Mg2CdZn3S6 (P3m1)
functional: LDA
ΔH_f: -0.93 eV per atom

CuRh₂Mo (I4/mmm)
functional: LDA
ΔH_f: -0.13 eV per atom